DFT results

Task: estimate the r2SCAN result for Mg at the Hf position in monoclinic hafnium oxide (defect charge 0, C1 point symmetry).
Answer: average distance between the defect Mg atom and 4 neighboring O atoms 2.063 Å, length of the defect's O-O bond 1.493 Å and net spin magnetic moment 0 Bohr magnetons